{"formula": "BaYAuTe3", "sg": "Cmcm", "xc": "r2SCAN+rVV10", "average atomic basin volume of barium from Bader analysis [Å³]": 27.9, "average atomic basin volume of yttrium from Bader analysis [Å³]": 16.3, "average atomic basin volume of gold from Bader analysis [Å³]": 25.9, "average atomic basin volume of tellurium from Bader analysis [Å³]": 39.9}